{"compound": "GdCuOSe(100) slab", "space_group": "P4/nmm", "system": "7.8 Å thick film", "method": "DFT-PBEsol", "ionization energy [eV]": 3.68}
{"compound": "MnSnS4", "space_group": "P2/m", "system": "nanosheet, 2 layers thick", "method": "DFT-HSE06", "ionization energy [eV]": 6.61}
{"compound": "SrIn2SnO6", "system": "(11-20) film, about 11 Å thick (on the ordered crystal's own axes)", "method": "DFT-HSE06", "ionization energy [eV]": 7.48}
{"compound": "HfTeSe4", "system": "nanosheet", "method": "r2SCAN+D3(BJ)", "ionization energy [eV]": 5.79}
{"compound": "Al2CS(110) slab", "space_group": "I-42d", "system": "5.3 Å thick film", "method": "rMS-RPBEl", "ionization energy [eV]": 4.96}
{"compound": "LiSrAs", "space_group": "Pnma", "system": "(010) surface, 9.0 Å film", "method": "DFT-r2SCAN", "ionization energy [eV]": 3.16}
{"compound": "GaAl4PAs4", "space_group": "Cm", "system": "(010) surface, 6.0 Å film", "method": "DFT-HSE06", "ionization energy [eV]": 5.79}
{"compound": "Pb4GeSe5", "space_group": "I4", "system": "(100) surface, 9.5 Å film", "method": "DFT-r2SCAN", "ionization energy [eV]": 4.81}